crystal	symmetry	functional	Ag–neighbour distance averaged over the 14 closest atoms [Å]
Ta₈Ag₃Au intermetallic	P1	r2SCAN	3.064